Calculated properties

| Formula | Space group | System | Functional | Result | measured |
|---|---|---|---|---|---|
| W2IrRh | P4/mmm | - | DFT-r2SCAN | lattice constant a 2.748 Å; lattice constant c 7.819 Å; density 18.64 g/cm³; mean distance to the nearest neighbour 2.748 Å; shortest distance between two atoms 2.748 Å | - |
| Te3P4 | C2/m | - | rev-vdW-DF2 | lattice constant a 6.678 Å; lattice constant b 3.829 Å; lattice constant c 12.50 Å; density 5.343 g/cm³; mean distance to the nearest neighbour 2.662 Å; mean distance from P to its 3 nearest neighbours 2.599 Å | - |
| chalcopyrite ZnSnAs2 | I-42d | Mn_Sn center, on 1 of 10 sublattice sites | DFT-PBEsol | lattice constant a 5.805 Å; lattice constant c 11.66 Å; mean distance from the doped site to its 4 nearest neighbours 2.378 Å; change in volume per atom -1.935 % | - |
| L12 CrPt3 | - | Hf_Cr center, on 1 of 8 sublattice sites | DFT-PBEsol | lattice constant a 3.880 Å; mean distance from the doped site to its 12 nearest neighbours 2.769 Å; change in volume per atom 1.435 % | - |
| Sr5O4 | I4/m | Ba substituting for Sr (5-fold site), 1 in 20 | DFT-r2SCAN | lattice constant a 8.363 Å; lattice constant c 5.252 Å; mean distance from the doped site to its 5 nearest neighbours 2.702 Å; change in volume per atom 1.221 % | - |
| CuHg2BSe4 | I-4 | - | DFT-r2SCAN | lattice constant a 5.775 Å; lattice constant c 10.77 Å | - |
| monoclinic Ge11Si | C2 | Sn_Ge center (site 4 of 8), on 1 of 33 sublattice sites | DFT-r2SCAN | lattice constant a 5.676 Å; lattice constant b 17.01 Å; lattice constant c 5.679 Å; mean distance from the doped site to its 4 nearest neighbours 2.582 Å; change in volume per atom 1.369 % | - |
| LiNi2Si | Fm-3m | Sb substituting for Si, 1 in 8 | DFT-r2SCAN | lattice constant a 5.546 Å; mean distance from the doped site to its 8 nearest neighbours 2.529 Å; change in volume per atom 3.365 % | - |
| rhombohedral Fe3Se4 | R-3 | Ni_Fe center, on 1 of 12 sublattice sites | DFT-PBEsol | lattice constant a 9.050 Å; lattice constant c 10.18 Å; mean distance from the doped site to its 9 nearest neighbours 2.516 Å; change in volume per atom 0.740 % | - |
| HfTaS2Se2 | Cm | Bi substituting for Se (next to 3 Ta), 1 in 12 | r2SCAN+D3(BJ) | lattice constant a 13.77 Å; lattice constant b 3.553 Å; lattice constant c 12.32 Å; mean distance from the doped site to its 3 nearest neighbours 2.876 Å; change in volume per atom 1.252 % | - |
| cubic SrTiO3 | - | Au_Ti center, 12.5% Au-doped | DFT-r2SCAN | lattice constant a 3.932 Å; change in volume per atom 1.425 % | - |
| tetragonal YbNi2Si2 | I4/mmm | - | DFT-r2SCAN | lattice constant a 3.916 Å; lattice constant c 9.559 Å | - |
| hexagonal Ti4InGeN2 | P-6m2 | C_N center, on 1 of 8 sublattice sites | DFT-r2SCAN | lattice constant a 3.059 Å; lattice constant c 13.43 Å; mean distance from the doped site to its 6 nearest neighbours 2.105 Å; change in volume per atom 0.527 % | - |
| tetragonal MgCdZnO3 | P-4m2 | - | DFT-r2SCAN | lattice constant a 3.327 Å; lattice constant c 14.26 Å | - |
| BaH2O7Cl2 | C2/c | P substituting for O (site 4 of 4), 1 in 14 | DFT-HSE06 | lattice constant a 13.71 Å; lattice constant b 8.697 Å; lattice constant c 9.440 Å; mean distance from the doped site to its nearest neighbour 2.134 Å; change in volume per atom 15.45 % | - |
| La2CuO4 | Cmce | Cd substituting for La, 1 in 8 | DFT-r2SCAN | lattice constant a 5.311 Å; lattice constant b 13.15 Å; lattice constant c 5.331 Å; mean distance from the doped site to its 8 nearest neighbours 2.621 Å; change in volume per atom -2.295 % | - |
| IrCuO4 | I41md | - | DFT-r2SCAN | lattice constant a 6.241 Å; lattice constant c 6.244 Å | - |
| rock-salt CdSe | - | In_Cd center, on 1 of 27 sublattice sites | DFT-r2SCAN | lattice constant a 5.689 Å; mean distance from the doped site to its 6 nearest neighbours 2.798 Å; change in volume per atom 0.193 % | - |
| monoclinic SrCa5Ag6 | P2/m | - | DFT-r2SCAN | lattice constant a 5.284 Å; lattice constant b 7.385 Å; lattice constant c 8.346 Å | - |
| CrB-type YSi | - | Lu_Y center, on 1 of 16 sublattice sites | DFT-r2SCAN | lattice constant a 4.274 Å; lattice constant b 10.55 Å; lattice constant c 3.833 Å; mean distance from the doped site to its 7 nearest neighbours 2.984 Å; change in volume per atom -0.546 % | - |
| orthorhombic TlMo2O2Cl7 | Pmmn | - | r2SCAN+rVV10 | lattice constant a 6.878 Å; lattice constant b 9.478 Å; lattice constant c 8.781 Å | - |
| rhombohedral Pb3Sn2S2Se3 | R3m | Br_S center (next to 6 Pb), 12.5% Br-doped | DFT-r2SCAN | lattice constant a 4.293 Å; lattice constant c 52.66 Å; mean distance from the doped site to its 6 nearest neighbours 3.187 Å; change in volume per atom 1.999 % | - |
| 1T-VSe2 | - | Bi_Se center, on 1 of 18 sublattice sites | r2SCAN+D3(BJ) | lattice constant a 3.434 Å; mean distance from the doped site to its 3 nearest neighbours 2.952 Å | - |
| hexagonal ScPt2Zn3 | P6/mmm | Ta_Sc center, on 1 of 6 sublattice sites | DFT-r2SCAN | lattice constant a 5.059 Å; lattice constant c 4.288 Å; mean distance from the doped site to its 6 nearest neighbours 2.886 Å; change in volume per atom -1.628 % | - |
| rhombohedral Ga5N2PAs2 | R3m | S_As center (site 2 of 2), on 1 of 8 sublattice sites | DFT-r2SCAN | lattice constant a 3.658 Å; lattice constant c 45.02 Å; mean distance from the doped site to its 4 nearest neighbours 2.397 Å; change in volume per atom -0.306 % | - |
| Sr2FeAs2O6 | C2/m | - | DFT-PBEsol | lattice constant a 8.408 Å; lattice constant b 5.838 Å; lattice constant c 6.659 Å | - |
| Mg2ScZn | I4/mmm | - | DFT-r2SCAN | lattice constant a 4.553 Å; lattice constant c 15.59 Å; density 3.266 g/cm³; mean distance to the nearest neighbour 2.895 Å; shortest distance between two atoms 2.786 Å | - |
| monoclinic ordered In0.375Ga0.25Al0.375P | Cm | - | DFT-r2SCAN | lattice constant a 26.07 Å; lattice constant b 3.976 Å; lattice constant c 6.908 Å | - |
| W | Im-3m | - | DFT-r2SCAN | lattice constant a 3.170 Å | a = 3.159 Å (bcc) |
| CrIr3 | P63/mmc | - | DFT-r2SCAN | lattice constant a 5.411 Å; lattice constant c 4.314 Å | - |
| tetragonal NbRu2Fe | P4/mmm | - | DFT-PBEsol | lattice constant a 3.102 Å; lattice constant c 5.890 Å; density 10.28 g/cm³; mean distance to the nearest neighbour 2.625 Å; shortest distance between two atoms 2.608 Å | - |
| AgInTiS3 | - | (010) slab, roughly 8 angstroms thick, using the ordered phase's crystallographic axes | DFT-PBEsol | lattice constant a 3.444 Å; lattice constant b 9.592 Å; mean distance to the nearest neighbour 2.415 Å; height between the outermost atoms 5.290 Å | - |